First-principles data

HSE06 (relaxed in HSE06) + transition-state theory with r2SCAN prefactors gives V_O in low-density a-InGaZnO$_{4}$ (5.24 g/cm³) (168-atom sample no. 2) (remark: a learned potential made the glass; not checked against measurements) an activation energy of the defect's diffusivity (charge +2, 100 to 400 °C) of 1.51 eV and a log10 of the diffusivity's Arrhenius prefactor in cm²/s (charge +2, 100 to 400 °C) of -2.3.